First-principles data

formula	space group	theory	Hill-averaged shear modulus G_H [GPa]	Young's modulus (Voigt–Reuss–Hill average) [GPa]	single-crystal elastic constant C11 [GPa]	single-crystal elastic constant C12 [GPa]	single-crystal elastic constant C44 [GPa]
B4 N1 P3	P-43m, No. 215	PBE+D3	186.2	421.5	396.2	87.90	211.3